{"formula": "bare TiN (100) substrate", "case": "surface Ti atom (bonded to 5 N, and to Cl of the adsorbate; 0.1 Å below the adsorbate-free surface's top heavy atom; one of 3 alike) beside reacted SiHCl3 (split into Cl2HSi (on Ti) and Cl (on Ti)), adsorption density 0.86 nm⁻²", "xc": "r²SCAN+rVV10", "remark": "other products may be lower", "minimum Ti–N bond length [Å]": 2.06, "longest Ti–N bond length [Å]": 2.12, "surface–adsorbate Ti–Cl bond length [Å]": 2.68}